First-principles data

otherwise H-covered germanium(001)-2×1, strained by −3.0% in-plane, reaction Cl* + H* → HCl(g) (recombinative desorption) at the two atoms of one dimer (Ge-Cl and Ge-H), surface cell area 2.41 nm² / transition-state theory on RPBE//r²SCAN+rVV10 (remark: r2SCAN+rVV10 missed its lab check on barriers; the products lie above the transition state) / log10 of the rate constant of crossing the barrier in s⁻¹ (300 °C): 0.4 / log10 of the rate constant of crossing the barrier in s⁻¹ (400 °C): 2.3 / log10 of the rate constant of crossing the barrier in s⁻¹ (500 °C): 3.7
otherwise H-covered Si(001)-2×1 with rebonded SB steps, reaction CH3* + H* → CH4(g) (recombinative desorption) at the two atoms of the upper terrace's last dimer (Ge-CH3 and Ge-H), 4.73 nm² cell / transition-state theory on HSE06-D3(BJ)//r²SCAN+rVV10 (remark: r2SCAN+rVV10 missed its lab check on barriers) / log10 of the rate constant of crossing the barrier in s⁻¹ (400 °C): -4.1 / log10 of the rate constant of crossing the barrier in s⁻¹ (600 °C): -0.1 / log10 of the rate constant of crossing the barrier in s⁻¹ (800 °C): 2.5 / log10 of the rate constant of crossing the barrier in s⁻¹ (1000 °C): 4.2
Re(0001) at a terrace loading of 3.8 Cl/nm², etch step *ReCl3 + *Cl → ReCl4(g) (the Re is an adatom, and takes Cl from the terrace), surface unit cell of 1.05 nm² / transition-state theory on RPBE//r²SCAN+rVV10 (remark: not checked against measurements; a higher saddle may lie on the way; a structure isn't fully relaxed; the path was followed in a higher electronic state; the products lie above the transition state) / log10 of the rate constant of crossing the barrier in s⁻¹ (25 °C): -0.2 / log10 of the rate constant of crossing the barrier in s⁻¹ (250 °C): 5.5 / log10 of the rate constant of crossing the barrier in s⁻¹ (600 °C): 8.5
amorphous SiO2 with an areal OH density of 4.1 groups/nm², reaction O-Si(SiCl3)Cl2* + H2O → O-Si(SiCl3)Cl(OH)* + HCl (co-reactant's ligand exchange; following O-H* + Si2Cl6 → O-Si(SiCl3)Cl2* + HCl; the grafted Si is bonded to one O of the surface; SiCl3 = trichlorosilyl), surface cell area 1.45 nm² / transition-state theory on HSE06-D3(BJ)//r²SCAN+rVV10 (remark: r2SCAN+rVV10 missed its lab check on barriers; a higher saddle may lie on the way; one patch of a glass that a learned potential made) / log10 of the rate constant of crossing the barrier in s⁻¹ (from the adsorbed state, 300 °C): 6.3 / log10 of the rate constant of crossing the barrier in s⁻¹ (from the adsorbed state, 400 °C): 7.0
clean Si0.75Ge0.25(001)-(2×1) strained to Si (−1.0%), reaction BH3(g) → BH2* + H* (dissociative adsorption) at the two atoms of one dimer (bare Ge and bare Ge), surface cell area 2.36 nm² / transition-state theory on rev-vdW-DF2//r²SCAN+rVV10 (remark: r2SCAN+rVV10 missed its lab check on barriers; one random arrangement of the alloy) / log10 of the rate constant of crossing the barrier in s⁻¹ (from the adsorbed state, 400 °C): 12.0 / log10 of the rate constant of crossing the barrier in s⁻¹ (from the adsorbed state, 600 °C): 12.3 / log10 of the rate constant of crossing the barrier in s⁻¹ (from the adsorbed state, 800 °C): 12.4
Cl-covered Si(001)-2×1 with rebonded SB steps, reaction SiCl2(g) + Cl* → SiCl3* (insertion in a surface bond) at a surface Si atom that is rebonded to a step, 4.73 nm² cell / transition-state theory on r²SCAN+rVV10 (remark: not checked against measurements) / log10 of the rate constant of crossing the barrier in s⁻¹ (from the adsorbed state, 800 °C): 9.8 / log10 of the rate constant of crossing the barrier in s⁻¹ (from the adsorbed state, 1000 °C): 10.3
hydroxylated monoclinic HfO2(-111), with 2.3 terminal OH and 2.3 bridging OH per nm², reaction O-H* + Si2Cl6 → O-Si(SiCl3)Cl2* + HCl (first ligand exchange; SiCl3 = trichlorosilyl), 1.31 nm² cell / transition-state theory on RPBE//r²SCAN+rVV10 (remark: r2SCAN+rVV10 missed its lab check on barriers; a higher saddle may lie on the way; the saddle may be that of another motion) / log10 of the rate constant of crossing the barrier in s⁻¹ (from an intermediate, 100 °C): 4.3 / log10 of the rate constant of crossing the barrier in s⁻¹ (from an intermediate, 200 °C): 6.2 / log10 of the rate constant of crossing the barrier in s⁻¹ (from an intermediate, 300 °C): 7.4 / log10 of the rate constant of crossing the barrier in s⁻¹ (from an intermediate, 400 °C): 8.3
β-Si3N4(0001) with 6.0 NH2 and 6.0 NH per nm², reaction N-H* + Hf(NMe2)4 → N-Hf(NMe2)3* + HNMe2 (first ligand exchange), 1.50 nm² cell / transition-state theory on HSE06-D3(BJ)//r²SCAN+rVV10 (remark: r2SCAN+rVV10 missed its lab check on barriers) / log10 of the rate constant of crossing the barrier in s⁻¹ (from the adsorbed state, 100 °C): 3.9 / log10 of the rate constant of crossing the barrier in s⁻¹ (from the adsorbed state, 200 °C): 5.8 / log10 of the rate constant of crossing the barrier in s⁻¹ (from the adsorbed state, 300 °C): 7.0 / log10 of the rate constant of crossing the barrier in s⁻¹ (from the adsorbed state, 400 °C): 7.8
Nb(110) at a terrace loading of 0.8 F/nm², etch step *NbF + *F → NbF2(g) (the Nb is an adatom, and takes F from the terrace), surface unit cell of 1.23 nm² / transition-state theory on r²SCAN+rVV10 (remark: not checked against measurements; a higher saddle may lie on the way; the products lie above the transition state) / log10 of the rate constant of crossing the barrier in s⁻¹ (25 °C): 5.9 / log10 of the rate constant of crossing the barrier in s⁻¹ (250 °C): 8.8 / log10 of the rate constant of crossing the barrier in s⁻¹ (600 °C): 10.4
W(110) at a terrace loading of 0.9 Cl/nm², etch step *WO2 + *Cl → WO2Cl(g) (the W is an adatom, and takes Cl from the terrace), surface unit cell of 1.13 nm² / transition-state theory on r²SCAN+rVV10 (remark: not checked against measurements; a higher saddle may lie on the way; the products lie above the transition state) / log10 of the rate constant of crossing the barrier in s⁻¹ (25 °C): -3.3 / log10 of the rate constant of crossing the barrier in s⁻¹ (250 °C): 3.7 / log10 of the rate constant of crossing the barrier in s⁻¹ (600 °C): 7.4
otherwise H-covered 4H-SiC(0001), reaction CH3* → CH2* + H* (decomposition of an adsorbed fragment; the group's H moves to a surface Si atom that is two bonds from its site) at two neighbouring top atoms (Si-CH3 and bare Si), 0.98 nm² cell / transition-state theory on rev-vdW-DF2//r²SCAN+rVV10 (remark: r2SCAN+rVV10 missed its lab check on barriers) / log10 of the rate constant of crossing the barrier in s⁻¹ (1100 °C): 8.6 / log10 of the rate constant of crossing the barrier in s⁻¹ (1350 °C): 9.3 / log10 of the rate constant of crossing the barrier in s⁻¹ (1600 °C): 9.8
amorphous InGaZnO4 with an areal OH density of 6.9 groups/nm², reaction O-H* + O-WF5* → (O)2WF4* + HF (later ligand exchange; following O-H* + WF6 → O-WF5* + HF; the grafted W is bonded to one O and one OH of the surface), surface cell area 1.16 nm² / transition-state theory on rev-vdW-DF2//r²SCAN+rVV10 (remark: r2SCAN+rVV10 missed its lab check on barriers; one patch of a glass that a learned potential made) / log10 of the rate constant of crossing the barrier in s⁻¹ (100 °C): 3.4 / log10 of the rate constant of crossing the barrier in s⁻¹ (200 °C): 5.4 / log10 of the rate constant of crossing the barrier in s⁻¹ (300 °C): 6.7 / log10 of the rate constant of crossing the barrier in s⁻¹ (400 °C): 7.7
clean Mo(110), reaction W(CO)5* → W(CO)4* + CO* (further dissociation; following W(CO)6 → W(CO)5* + CO*; the grafted W is bonded to four Mo of the surface), surface cell area 1.12 nm² / transition-state theory on rev-vdW-DF2//r²SCAN+rVV10 (remark: not checked against measurements; the products lie above the transition state) / log10 of the rate constant of crossing the barrier in s⁻¹ (from an intermediate, 100 °C): 7.0 / log10 of the rate constant of crossing the barrier in s⁻¹ (from an intermediate, 200 °C): 8.4 / log10 of the rate constant of crossing the barrier in s⁻¹ (from an intermediate, 300 °C): 9.2 / log10 of the rate constant of crossing the barrier in s⁻¹ (from an intermediate, 400 °C): 9.8
clean InN(11-20), reaction Sc (adatom) + In (top layer) → Sc (top layer) + In (adatom) (an adatom's exchange into the top layer), 1.40 nm² cell / transition-state theory on HSE06-D3(BJ)//r²SCAN+rVV10 (remark: not checked against measurements; its electronic state is in doubt) / log10 of the rate constant of crossing the barrier in s⁻¹ (from an intermediate, 400 °C): 12.0 / log10 of the rate constant of crossing the barrier in s⁻¹ (from an intermediate, 550 °C): 12.1 / log10 of the rate constant of crossing the barrier in s⁻¹ (from an intermediate, 700 °C): 12.2
Co(0001) with 1.2 I per nm² on its terrace, etch step *CoI + *I → CoI2(g) (the Co is an adatom, and takes I from the terrace), 0.84 nm² cell / transition-state theory on RPBE//r²SCAN+rVV10 (remark: not checked against measurements; the products lie above the transition state) / log10 of the rate constant of crossing the barrier in s⁻¹ (25 °C): 11.2 / log10 of the rate constant of crossing the barrier in s⁻¹ (250 °C): 11.6 / log10 of the rate constant of crossing the barrier in s⁻¹ (600 °C): 11.9
amorphous Si2N2O with NH2, OH and NH surface densities of 1.7, 3.4 and 3.4 nm⁻², respectively, etch step (*NH)2(*O)SiF + HF(g) + H2O(g) → (*NH)(*O)SiF2 + *NH2 + H2O(g) (HF breaking the Si-N back bond, with H2O as the proton's relay), before its 1.71 Å bond breaks, the reacting Si has bonded neighbors F at 1.59 Å, O at 1.64 Å and N at 1.69 and 1.71 Å, simulation cell area 1.18 nm² / transition-state theory on HSE06-D3(BJ)//r²SCAN+rVV10 (remark: r2SCAN+rVV10 missed its lab check on barriers; its edge-sharing tetrahedra may be unusually reactive; one patch of a glass that a learned potential made; one site of one small amorphous model; the surface is metastable, as it has a lower form) / log10 of the rate constant of crossing the barrier in s⁻¹ (from the adsorbed state, 25 °C): -3.4 / log10 of the rate constant of crossing the barrier in s⁻¹ (from the adsorbed state, 250 °C): 2.9 / log10 of the rate constant of crossing the barrier in s⁻¹ (from the adsorbed state, 600 °C): 6.1
clean Si(001)-(2×1) with a single substitutional As in the top layer, at the nearest equivalent site not directly bonded to the reaction site, reaction SiH2Cl2(g) → SiHCl2* + H* (dissociative adsorption) at the two atoms of one dimer (bare Si and bare Si), surface cell area 2.36 nm² / transition-state theory on HSE06-D3(BJ)//r²SCAN+rVV10 (remark: r2SCAN+rVV10 missed its lab check on barriers) / log10 of the rate constant of crossing the barrier in s⁻¹ (from the adsorbed state, 800 °C): 11.4 / log10 of the rate constant of crossing the barrier in s⁻¹ (from the adsorbed state, 1000 °C): 11.5
hydroxylated wurtzite ZnO(0001) (5.6 bridging OH nm⁻²), reaction O-H* + WF6 → O-WF5* + HF (first ligand exchange), surface cell area 1.08 nm² / transition-state theory on ωB97M-V//r²SCAN+rVV10 (remark: r2SCAN+rVV10 missed its lab check on barriers; a higher saddle may lie on the way; a more strongly bound state lies off this path; other bonds change too; the polar slab has an unscreened field) / log10 of the rate constant of crossing the barrier in s⁻¹ (from the adsorbed state, 100 °C): -10.5 / log10 of the rate constant of crossing the barrier in s⁻¹ (from the adsorbed state, 200 °C): -5.8 / log10 of the rate constant of crossing the barrier in s⁻¹ (from the adsorbed state, 300 °C): -2.8 / log10 of the rate constant of crossing the barrier in s⁻¹ (from the adsorbed state, 400 °C): -0.6
bare Ru(0001), reaction NMe2* + H* → HNMe2 (ligand's removal by adsorbed hydrogen; following HNMe2 → NMe2* + H*), 1.01 nm² cell / transition-state theory on r²SCAN+rVV10 (remark: not checked against measurements; the products lie above the transition state) / log10 of the rate constant of crossing the barrier in s⁻¹ (100 °C): -5.7 / log10 of the rate constant of crossing the barrier in s⁻¹ (200 °C): -1.5 / log10 of the rate constant of crossing the barrier in s⁻¹ (300 °C): 1.2 / log10 of the rate constant of crossing the barrier in s⁻¹ (400 °C): 3.2
clean GaN(10-10), reaction Al(CH3)3(g) → Al(CH3)2* + CH3* (dissociative adsorption; Al(CH3)2 goes to the N atom and CH3 to the Ga atom) at two top atoms that surface each other across a trough (bare Ga and bare N), 1.32 nm² cell / transition-state theory on ωB97M-V//r²SCAN+rVV10 (remark: r2SCAN+rVV10 missed its lab check on barriers) / log10 of the rate constant of crossing the barrier in s⁻¹ (from the adsorbed state, 700 °C): 11.2 / log10 of the rate constant of crossing the barrier in s⁻¹ (from the adsorbed state, 900 °C): 11.4 / log10 of the rate constant of crossing the barrier in s⁻¹ (from the adsorbed state, 1100 °C): 11.5
H/GaN(0001) (adsorbed H outside the reacting site, 1 In atom in the nearest like top-layer site not bonded to it), reaction CH3* + H* → CH4(g) (recombinative desorption) at two neighbouring top atoms (Ga-CH3 and Ga-H), three out of four top-layer atoms carry H, 1.05 nm² simulation cell / transition-state theory on HSE06-D3(BJ)//r²SCAN+rVV10 (remark: r2SCAN+rVV10 missed its lab check on barriers) / log10 of the rate constant of crossing the barrier in s⁻¹ (700 °C): -0.5 / log10 of the rate constant of crossing the barrier in s⁻¹ (900 °C): 1.8 / log10 of the rate constant of crossing the barrier in s⁻¹ (1100 °C): 3.4
H/Ge(110) surface, H-covered everywhere but the reaction site, reaction Br* + H* → HBr(g) (recombinative desorption) at two bonded surface atoms (Ge-Br and Sn-H), surface cell area 1.36 nm² / transition-state theory on HSE06-D3(BJ)//r²SCAN+rVV10 with a CCSD(T) cluster correction (remark: r2SCAN+rVV10 missed its lab check on barriers; the products lie above the transition state) / log10 of the rate constant of crossing the barrier in s⁻¹ (300 °C): -3.3 / log10 of the rate constant of crossing the barrier in s⁻¹ (400 °C): -0.9 / log10 of the rate constant of crossing the barrier in s⁻¹ (500 °C): 0.9
hydroxyl-covered α-Al2O3(0001) surface bearing 15.3 bridging OH groups nm⁻², reaction O-H* + O-MoCl4* → (O)2MoCl3* + HCl (later ligand exchange; following O-H* + MoCl5 → O-MoCl4* + HCl; the grafted Mo is bonded to one O of the surface), surface cell area 1.37 nm² / transition-state theory on HSE06-D3(BJ)//r²SCAN+rVV10 (remark: r2SCAN+rVV10 missed its lab check on barriers) / log10 of the rate constant of crossing the barrier in s⁻¹ (100 °C): -2.2 / log10 of the rate constant of crossing the barrier in s⁻¹ (200 °C): 0.7 / log10 of the rate constant of crossing the barrier in s⁻¹ (300 °C): 2.7 / log10 of the rate constant of crossing the barrier in s⁻¹ (400 °C): 4.0
Si(001)-(2×1) with spectator H adatoms and a single Sb atom in the closest equivalent top-layer site without a direct bond to the reaction site, reaction Si2H6(g) → SiH3* + SiH3* (dissociative adsorption) at the two atoms of one dimer (bare Si and bare Si), Sb not H-terminated, 2.36 nm² slab cell / transition-state theory on r²SCAN+rVV10 (remark: this method missed its lab check on barriers) / log10 of the rate constant of crossing the barrier in s⁻¹ (from the adsorbed state, 800 °C): 10.6 / log10 of the rate constant of crossing the barrier in s⁻¹ (from the adsorbed state, 1000 °C): 10.9